Task: estimate the SevenNet-l3i5 (machine-learned potential) result for BaCaRuO4 (space group I4mm, No. 107).
Answer: average volume per atom 14 Å³/atom

Q: What does AM05 give for a (11-20)-oriented ordered CdS0.8Se0.2 surface (space group R3m, No. 160) (4.2 Å slab)?
A: The electron affinity is 3.4 eV.

Q: What does r²SCAN+D3(BJ) give for a (10-10) film of SiO2 (film thickness ~7 Å)?
A: The ionization energy is 7.6 eV.

Task: estimate the PBE+D3(BJ) result for a sheet of PbTiBr6 (space group R3, No. 146) (4-layer).
Answer: cleaving energy 0.2 J/m2

Task: estimate the DFT-PBEsol result for Y2AlGaO6 (space group R3).
Answer: average volume per atom 11 Å³/atom

Q: What does DFT-PBE give for ordered YAl1.5Ga0.5N3 (space group P1, No. 1) (remark: doubtful: it includes the strain energy of another functional's geometry)?
A: The formation enthalpy is -1.2 eV per atom.

Task: estimate the DFT-PBEsol result for the (010) surface of In2AlGaP4 (space group Cm) (10.1 Å film) (remark: doubtful: it includes the strain energy of another functional's geometry).
Answer: surface energy 0.8 J/m2

Task: estimate the DFT-PBEsol result for the (1 1 0) surface of sinoite (Si2N2O) (4.7 Å slab).
Answer: surface energy 1.9 J/m2

Q: What does MACE-MPA-0 (machine-learned potential) give for a (1 1 0)-oriented ordered Al0.5In0.5N surface (space group P4/mmm, No. 123) (8.8 Å slab)?
A: The surface energy is 0.5 J/m2.

Task: estimate the DFT-PBE result for a (0 0 1)-oriented MnP-type PtGe surface (12.3 Å slab).
Answer: average nearest-neighbour interatomic distance 2.511 Å, film thickness t from the outermost nuclear positions 11.43 Å and closest atom–atom distance 2.473 Å

Q: What does PBE0@PBE give for the (0001) surface of β-Si3N4 (space group P63/m) (4.4 Å film)?
A: The electron affinity is 3.7 eV.
In the lab, Si3N4 (amorphous) shows an electron affinity of 2 eV.

Q: What does DFT-r2SCAN give for P substituting for Te in ThGeTe (space group I4/mmm) (1 in 10)?
A: The unit cell dimension a is 4.205 Å, the unit cell dimension c is 18.36 Å, the mean dopant–neighbour distance over the 9 closest atoms is 3.443 Å and the relative variation of the volume per atom is -1.474 %.

Task: estimate the DFT-PBEsol result for a (1 1 0)-oriented MnCoSn2 surface (space group Fm-3m, No. 225) (6.7 Å slab) (remark: not the ground state).
Answer: net magnetization 1.0 μ_B/atom

Task: estimate the rVV10 result for neutral antisite Sn on the Ge sublattice (site 2 of 3) in ordered Sn0.25Ge0.75Se0.75Te0.25 (space group Pm, No. 6) (32-atom host supercell).
Answer: calculated largest energy gap near the Fermi level 0.295 eV and calculated HOMO-LUMO gap 0.295 eV

Q: What does PET-OMat-S (machine-learned potential) give for a (1 0 0)-oriented TaAs2 surface (space group C2/m, No. 12) (12.3 Å slab)?
A: The surface energy is 1.2 J/m2.

Task: estimate the RPBE result for a (0 1 0)-oriented TiTa surface (space group Cmmm, No. 65) (9.2 Å slab).
Answer: work function Φ 4.0 eV

Q: What does WC give for ordered Hf0.5Ti0.5GeSi (space group C2, No. 5)?
A: The DOS near E_F (about ±0.4 eV) is 0.348 states/eV per atom.

Task: estimate the DFT-PBE result for a (110) film of IrCuAl2 (about 8 Å thick, with Co for the outermost Al).
Answer: DOS near E_F (about ±0.2 eV) 0.965 states/eV per atom, degree of spin polarisation around E_F -36.81 % and largest atomic spin magnetic moment 1.718 μ_B

Task: estimate the DFT-PBEsol result for the neutral Ga vacancy in GaAlInN3 (space group P3m1, No. 156) (pure-element reservoirs, 24-atom supercell).
Answer: energy of formation 5.2 eV

Task: estimate the DFT (LDA) result for ordered W0.75Mo0.25S1.5Se0.5 (space group Cm, No. 8) (remark: doubtful).
Answer: CBM effective mass 0.53 m0

Task: estimate the DFT-HSE06 result for rock-salt CdS (space group Fm-3m, No. 225).
Answer: calculated band gap 1.3 eV
In experiments on CdS (phase not stated), the band gap is 2.4 eV (direct, bulk).

Q: What does DFT-PBE give for a (110) film of GaSb (roughly 11 Å in thickness, outermost Sb sites occupied by Bi)?
A: The electron affinity is 3.8 eV.

Task: estimate the TPSS result for a neutral Ge vacancy (site 3 of 5) in Pb2Ge5Si5 (space group P3m1) (36-atom cell).
Answer: DOS near E_F (about ±0.4 eV) 0.229 states/eV per atom

Task: estimate the DFT-PBEsol result for CoAg2Cu (space group Ama2).
Answer: formation enthalpy 0.3 eV per atom